First-principles data

Within r2SCAN+rVV10, a vacancy of N at the 180° domain wall on (21-30) in wurtzite AlN (an IDB* with a kink every 2½ cells, whose step moves those kinks, at +4% biaxial strain across the polar axis, charge +1, one defect per 83 Å² of wall) (remark: not checked against measurements) is found to have a total barrier to moving the same area of domain wall with no defect present of 0.665 eV.
Within HSE06 on r2SCAN+rVV10 geometries, substitutional Al_Hf defect at the (010) 180° domain wall of Pca2_1 HfO2 (with the tetragonal pattern reversed and the polar layers in register, which is locally Pbca, charge -1, defect at (0, 0, 0) of the non-polar parent's cell, one defect per 53 Å² of wall, wall moving with oxygen staying in its cation tetrahedron) (remark: not checked against measurements) is found to have a total barrier to moving the same area of domain wall with no defect present of 1.934 eV.
Within r2SCAN+rVV10, La in place of Hf paired with a vacancy of O at the 180° domain wall on (010) in polar orthorhombic (Pca21) HfO2 (with the tetragonal pattern reversed and the polar layers in register, which is locally Pbca, charge +1, defect at (0, 0, 0) and (-0.25, -0.25, 0.25) of the non-polar parent's cell, 3-fold O site, one defect per 53 Å² of wall, wall moving with oxygen crossing the cation plane) (remark: not checked against measurements) is found to have a total barrier to moving the same area of domain wall with no defect present of 0.826 eV.
Within r2SCAN+rVV10, substitutional C on the N site at the 180° domain wall lying in the (10-10) plane of wurtzite AlN (zigzag wall with the IDB* structure, biaxial strain ⊥ c = +2%, q = -1, wall area 93 Å²/defect, wall planarity enforced during motion) (remark: not checked against measurements) is found to have a total barrier to moving the same area of domain wall with no defect present of 2.525 eV.
Within PBEsol on r2SCAN+rVV10 geometries, a defect associate of a vacant Ga site and O replacing N at the 180° (10-10) domain boundary in wurtzite-type GaN (zigzag-type IDB*, q = -2, defect coordinates (0.333, 0.667, 0) and (-0.333, 0.333, 0) referred to the non-polar parent structure, defect coverage of one per 99 Å² of wall, planar wall displacement) (remark: not checked against measurements) is found to have a total barrier to moving the same area of domain wall with no defect present of 3.305 eV.
substitutional Gd_Zr defect at the (010) 180° domain wall of Pca2_1 ZrO2 (DW type: locally Pbca with tetragonal pattern inverted and no polar-layer offset, charge: -1, defect position in nonpolar parent cell: (0, 0, 0), DW area per defect: 54 Å², DW motion: O through the cation plane) was studied in PBEsol on r2SCAN+rVV10 geometries (remark: not checked against measurements), where its total barrier to moving the same area of domain wall with no defect present equals 0.650 eV.
Within HSE06 on r2SCAN+rVV10 geometries, substitutional Sc on the Ga site with a paired N vacancy at the 180° domain boundary on the (21-30) plane in wurtzite GaN (IDB* inversion domain boundary, kinks every 2½ unit cells, wall step by motion of these kinks, defect charge +1, positions (0.333, 0.667, 0) and (0.333, 0.667, -0.5) in units of the nonpolar parent's lattice vectors, 1 defect per 87 Å² of wall) (remark: not checked against measurements) is found to have a total barrier to moving the same area of domain wall with no defect present of 1.137 eV.
substitutional Sc on the Al site with a paired N vacancy at the 180° domain boundary on the (11-20) plane in wurtzite AlN (armchair-type inversion boundary, defect complex of charge +1 at fractional coordinates (0.333, 0.667, 0) and (-0.333, 0.333, 0) of the nonpolar parent phase, one per 107 Å² of wall, flat-wall motion imposed) was studied in LDA on r2SCAN+rVV10 geometries (remark: not checked against measurements), where its total barrier to moving the same area of domain wall with no defect present equals 1.946 eV.
Within HSE06 on r2SCAN+rVV10 geometries, substitutional Y_Hf defect at the (010) 180° domain wall of Pca2_1 Hf0.5Zr0.5O2 (with the tetragonal pattern reversed and the polar layers in register, which is locally Pbca, cations ordered in planes that alternate along c, at +1% biaxial strain across the polar axis, charge -1, defect at (0, 0, 0) of the non-polar parent's cell, one defect per 53 Å² of wall, wall moving with oxygen crossing the cation plane) (remark: not checked against measurements) is found to have a total barrier to moving the same area of domain wall with no defect present of 0.897 eV.
substitutional Ta_Hf defect at the (010) 180° domain wall of Pca2_1 HfO2 (tetragonal mode in phase across the wall, in-register polar layers, +1 charge state, defect position (0, 0, 0) in nonpolar parent cell units, one defect every 53 Å² of wall, non-crossing wall motion (O within its cation tetrahedron)) was studied in LDA on r2SCAN+rVV10 geometries (remark: not checked against measurements), where its total barrier to moving the same area of domain wall with no defect present equals 0.191 eV.
substitutional N_O defect at the (010) 180° domain wall of Pca2_1 HfO2 (opposite tetragonal-mode signs in the two domains, no polar-layer offset (locally Pbca), q = -1, defect at nonpolar parent coordinates (0.25, 0.75, 0.25), 3-coordinate O site, 53 Å² of DW per defect, DW motion with O crossing the cation plane) was studied in r2SCAN+rVV10 (remark: not checked against measurements), where its total barrier to moving the same area of domain wall with no defect present equals 0.826 eV.
Within LDA on r2SCAN+rVV10 geometries, Nb in place of Hf at the 180° domain wall on (010) in polar orthorhombic (Pca21) HfO2 (with the tetragonal pattern reversed and the polar layers in register, which is locally Pbca, charge +1, defect at (0, 0, 0) of the non-polar parent's cell, one defect per 53 Å² of wall, wall moving with oxygen crossing the cation plane) (remark: not checked against measurements) is found to have a total barrier to moving the same area of domain wall with no defect present of 0.840 eV.
Within r2SCAN+rVV10, Y in place of Hf at the head-to-tail 90° domain wall on (011) in polar orthorhombic (Pca21) HfO2 (a twin that exchanges b and c, by the operation (a,c,b), charge -1, defect at (0.5, 0.5, 0) of the non-polar parent's cell, one defect per 74 Å² of wall, wall moving with oxygen staying in its cation tetrahedron) (remark: not checked against measurements) is found to have a total barrier to moving the same area of domain wall with no defect present of 0.069 eV.
substitutional Li on the Al site at the 180° domain wall lying in the (10-10) plane of wurtzite AlN (IDB* zigzag inversion boundary, net charge -2 on the defect, defect density on the wall 1 per 93 Å², wall moving as a whole flat front) was studied in r2SCAN+rVV10 (remark: not checked against measurements), where its total barrier to moving the same area of domain wall with no defect present equals 3.109 eV.
Within r2SCAN+rVV10, V_O at the 180° (010) domain wall in orthorhombic Pca2_1 Hf0.5Zr0.5O2 (with the tetragonal pattern reversed and the polar layers in register, which is locally Pbca, cations ordered in planes that alternate along c, at +1% biaxial strain across the polar axis, charge +2, defect at (0.25, 0.25, 0.25) of the non-polar parent's cell, 4-fold O site, one defect per 53 Å² of wall, wall moving with oxygen crossing the cation plane) (remark: not checked against measurements) is found to have a total barrier to moving the same area of domain wall with no defect present of 0.780 eV.
V_O at the 180° (010) domain wall in orthorhombic Pca2_1 HfO2 (opposite tetragonal-mode signs in the two domains, no polar-layer offset (locally Pbca), q = +2, defect at nonpolar parent coordinates (0.25, 0.25, 0.25), 4-coordinate O site, 53 Å² of DW per defect, DW motion with O crossing the cation plane) was studied in r2SCAN on r2SCAN+rVV10 geometries (remark: not checked against measurements), where its total barrier to moving the same area of domain wall with no defect present equals 0.856 eV.
Within PBEsol on r2SCAN+rVV10 geometries, nitrogen substituted for oxygen at the 180° domain wall on the (11-20) plane of LiNbO3 (space group R3c) (Y wall, q = -1, defect at rhombohedral fractional coordinates (0.625, 0.875, 0.25) of the non-polar parent, wall area per defect 82 Å²) (remark: not checked against measurements) is found to have a total barrier to moving the same area of domain wall with no defect present of 0.172 eV.
Within HSE06 on r2SCAN+rVV10 geometries, substitutional Si on the Al site at the 180° domain wall lying in the (10-10) plane of wurtzite AlN (IDB* zigzag inversion boundary, net charge +1 on the defect, defect density on the wall 1 per 185 Å², wall moving as a whole flat front) (remark: not checked against measurements) is found to have a total barrier to moving the same area of domain wall with no defect present of 5.947 eV.
a proton sitting on O at the 180° domain wall parallel to (010) in the polar orthorhombic Pca2₁ phase of ZrO2 (tetragonal mode preserved across the wall, polar layers in registry, charge state +1, defect at (0.25, 0.75, 0.25) in the nonpolar parent cell, 3-fold coordinated O site, one defect per 54 Å² of wall, wall motion with O remaining inside its cation tetrahedron) was studied in r2SCAN+rVV10 (remark: not checked against measurements), where its total barrier to moving the same area of domain wall with no defect present equals 0.096 eV.
Within HSE06 on r2SCAN+rVV10 geometries, substitutional Hf on the Al site at the 180° domain wall lying in the (11-20) plane of wurtzite AlN (armchair inversion domain wall, charge state q = +1, areal defect density 1/(107 Å²), flat-wall motion) (remark: not checked against measurements) is found to have a total barrier to moving the same area of domain wall with no defect present of 2.017 eV.
N in place of O at the 180° domain wall on (010) in polar orthorhombic (Pca21) Hf0.5Zr0.5O2 (with the tetragonal pattern reversed and the polar layers in register, which is locally Pbca, cations ordered in planes that alternate along c, charge -1, defect at (0.25, 0.75, 0.25) of the non-polar parent's cell, 3-fold O site, one defect per 53 Å² of wall, wall moving with oxygen crossing the cation plane) was studied in r2SCAN+rVV10 (remark: not checked against measurements), where its total barrier to moving the same area of domain wall with no defect present equals 0.743 eV.
Within r2SCAN on r2SCAN+rVV10 geometries, Fe in place of Ti paired with a vacancy of O at the 180° domain wall on (100) in tetragonal PbTiO3 (with a and b clamped to SrTiO3, charge +1, defect at (0.5, 0.5, 0.5) and (0.5, 0, 0.5) of the non-polar parent's cell, one defect per 65 Å² of wall, wall moving held flat) (remark: not checked against measurements) is found to have a total barrier to moving the same area of domain wall with no defect present of 0.330 eV.
tetragonal PbTiO3 with an oxygen vacancy at a 180° domain wall on the (100) plane (epitaxially strained to SrTiO3 (a and b fixed), charge state q = +2, defect at fractional coordinates (0, 0.5, 0.5) of the non-polar parent cell, one defect per 65 Å² of wall, planar wall motion) was studied in r2SCAN+rVV10 (remark: not checked against measurements), where its total barrier to moving the same area of domain wall with no defect present equals 0.317 eV.
Mg in place of Al at the 180° domain wall on (21-30) in wurtzite AlN (an IDB* with a kink every 2½ cells, whose step moves those kinks, charge -1, one defect per 123 Å² of wall) was studied in r2SCAN on r2SCAN+rVV10 geometries (remark: not checked against measurements), where its total barrier to moving the same area of domain wall with no defect present equals 1.519 eV.
a proton bound to O at the 180° domain wall on (11-20) in R3c LiNbO3 (Y wall, q = +1, defect at rhombohedral fractional coordinates (0.625, 0.875, 0.25) of the non-polar parent, wall area per defect 82 Å²) was studied in LDA on r2SCAN+rVV10 geometries (remark: not checked against measurements), where its total barrier to moving the same area of domain wall with no defect present equals 0.141 eV.
a proton sitting on O at the 180° domain wall parallel to (100) in the polar orthorhombic Pca2₁ phase of Hf0.5Zr0.5O2 (wall: tetragonal pattern retained and polar layers in register, cation order: alternating planes along c, charge: +1, defect position: (0.25, 0.25, 0.25) in nonpolar parent cell, site: O (CN 4), wall area per defect: 51 Å², wall motion: O stays in its cation tetrahedron) was studied in r2SCAN+rVV10 (remark: not checked against measurements; depends on the cell's width), where its total barrier to moving the same area of domain wall with no defect present equals 0.281 eV.
Within HSE06 on r2SCAN+rVV10 geometries, Y in place of Zr at the 180° domain wall on (010) in polar orthorhombic (Pca21) ZrO2 (with the tetragonal pattern reversed and the polar layers in register, which is locally Pbca, charge -1, defect at (0, 0, 0) of the non-polar parent's cell, one defect per 54 Å² of wall, wall moving with oxygen crossing the cation plane) (remark: not checked against measurements) is found to have a total barrier to moving the same area of domain wall with no defect present of 0.768 eV.
substitutional Ga on the Zn site at the 180° domain wall lying in the (11-20) plane of wurtzite ZnO (armchair inversion domain wall, charge state q = +1, areal defect density 1/(116 Å²), flat-wall motion) was studied in r2SCAN on r2SCAN+rVV10 geometries (remark: not checked against measurements), where its total barrier to moving the same area of domain wall with no defect present equals 0.966 eV.
Within HSE06 on r2SCAN+rVV10 geometries, Sm in place of Hf at the 180° domain wall on (010) in polar orthorhombic (Pca21) Hf0.5Zr0.5O2 (with the tetragonal pattern reversed and the polar layers in register, which is locally Pbca, cations ordered in planes that alternate along c, charge -1, defect at (0, 0, 0) of the non-polar parent's cell, one defect per 53 Å² of wall, wall moving with oxygen crossing the cation plane) (remark: not checked against measurements) is found to have a total barrier to moving the same area of domain wall with no defect present of 0.849 eV.
Within r2SCAN+rVV10, a proton bound to O at the head-to-tail 90° domain wall on (011) in polar orthorhombic (Pca21) HfO2 (a twin that exchanges b and c, by the operation (a,c,b), charge +1, defect at (0.25, 0.75, 0.75) of the non-polar parent's cell, 3-fold O site, one defect per 74 Å² of wall, wall moving with oxygen staying in its cation tetrahedron) (remark: not checked against measurements) is found to have a total barrier to moving the same area of domain wall with no defect present of 0.069 eV.
Within LDA on r2SCAN+rVV10 geometries, substitutional Al_Zr defect at the (010) 180° domain wall of Pca2_1 ZrO2 (DW type: locally Pbca with tetragonal pattern inverted and no polar-layer offset, charge: -1, defect position in nonpolar parent cell: (0, 0, 0), DW area per defect: 54 Å², DW motion: O through the cation plane) (remark: not checked against measurements) is found to have a total barrier to moving the same area of domain wall with no defect present of 0.690 eV.
Within r2SCAN+rVV10, substitutional Hf on the Ga site at the 180° domain wall lying in the (21-30) plane of wurtzite GaN (an IDB* broken by a kink at every 2.5 cells, which steps forward by shifting these kinks along, carrying one defect of charge +1 on every 87 Å² of wall) (remark: not checked against measurements) is found to have a total barrier to moving the same area of domain wall with no defect present of 1.138 eV.